Calculated properties

At the r2SCAN meta-GGA level, caesium fluorochromate (Cc, #9) shows a magnetic moment of 0.00 Bohr magnetons per atom.